Calculated properties

PET-OMAD-S (machine-learned potential) run on AgCuSb (#139), (100)-oriented surface, 8.3 Å film finished: surface energy = 0.87 J/m2
GGA-PBEsol run on BaMgBiF (#129), Ag at the Mg position (Ag(Mg)), 1 in 8 finished: largest spin moment on one atom = 0.096 μB
r²SCAN+rVV10 run on YSc2N3 (#129) (remark: doubtful: it includes the strain energy of another functional's geometry) finished: formation energy = -2.17 eV/atom
GGA-PBEsol run on Y2CrMnO6 (P21/c), (010) surface, 11.3 Å film (remark: not the ground state) finished: ionization potential = 4.11 eV
HSE run on CdZn5SSe5 (#8), neutral Zn vacancy (V(Zn)) (site 5 of 5), 36-atom cell (remark: doubtful: the k-mesh, or the interpolation on it, may be too coarse) finished: net spin moment of the cell = 2 μB, largest spin moment on one atom = 0.239 μB
GGA-PBEsol run on Hf2NiAsP (#194), (10-10)-oriented surface, 6.5 Å film finished: surface energy = 2.04 J/m2
GGA-PBEsol run on Sr5Ge2Si (#140), neutral N interstitial defect (N(i)), 32-atom cell, from the pure elements finished: formation energy = -1.11 eV
r²SCAN+rVV10 run on delafossite AgAlO2 (R-3m), Sb substituting for Al, 1 in 16 finished: substitution energy = 7.44 eV
PET-OMat-S (machine-learned potential) run on CrRuIrGa (F-43m) (remark: not the ground state; without LO-TO splitting) finished: highest zone-center phonon = 230 cm-1
MACE-MPA-0 (machine-learned potential) run on V2Pt9Ag (P4/mmm), neutral Pt vacancy (site 3 of 4), 24-atom cell, from the pure elements finished: formation energy = 1.73 eV
LDA run on CuSnSb (P3m1) finished: density of states within about 0.2 eV of the Fermi level = 0.404 states/eV per atom, mean Fermi velocity = 10.02 10⁵ m/s
r²SCAN+D3(BJ) run on Sc2BiSe (#166), (10-10)-oriented surface, 3.4 Å film finished: work function = 4.02 eV